DFT results

Formula	Space group	System	Theory	Remark	Result
Ga6Se5S	-	As substituting for Se (site 5 of 5) in a sheet, 1 in 15	DFT-PBE	-	ionization potential 5.52 eV
CoZn4O5	Immm	-	MACE-MPA-0 (machine-learned potential)	-	volume per atom 10.2 Å³ per atom
La	-	(0001)-cut slab, about 9 Å thick, with Sc for the outermost La	DFT-PBE	-	nearest-neighbor distance averaged over all atoms 3.436 Å; thickness t measured between outermost atomic centres 5.301 Å; substituent–host nearest-neighbor distance in the film 3.436 Å
MoSeTe	R3m	-	DFT (r2SCAN)	doubtful: it includes the strain energy of another functional's geometry	ΔH_f -0.49 eV atom⁻¹
HgCdS2	R3m	-	DFT-PBEsol	-	volume per atom 25.0 Å³ per atom
Lu4Se3S	Pm-3m	-	DFT (r2SCAN)	-	K_0 97 GPa
TaWN2	P-6m2	(11-20) surface, 7.2 Å film	PET-MAD-S 1.6 (machine-learned potential)	-	surface energy per unit area 2.39 J/m^2
Si5Ge3	P-43m	-	MACE-MPA-0 (machine-learned potential)	-	highest zone-center phonon frequency of the computed cell 373.6 cm⁻¹; enthalpy of mixing ΔH_mix with respect to pure Fd-3m germanium and Fd-3m silicon 19.78 meV/atom
GaAl7	Fm-3m	-	revPBE	-	DOS within ~0.4 eV of E_F 0.391 states/eV per atom
BaSrCd4P4	C2/m	-	DFT-PBEsol	-	K_0 59 GPa
W3NbS7Se	Pm	neutral V_S center (site 1 of 7), 24-atom cell	PBE+D3(BJ)	-	DOS within ~0.4 eV of E_F 0.255 states/eV per atom
SnSiGe2	Pm	-	PET-MAD-S 1.6 (machine-learned potential)	-	volume per atom 25.0 Å³ per atom
AlInN2	Cm	C_N center (site 4 of 6), 1 in 18	DFT-PBEsol	-	substitution energy 4.03 eV
NiClI	R3m	sheet, 1 layer	DFT (LDA)	-	energy of cleavage 0.23 J/m^2
C54 TiGe2	-	(010) slab, 10.7 Å film	DFT-PBE	-	DOS within ~0.2 eV of E_F 0.520 states/eV per atom
Si2CGe	R3m	neutral Si-on-Ge antisite, 28-atom cell, from the pure elements	SevenNet-0 (machine-learned potential)	-	E_form -0.58 eV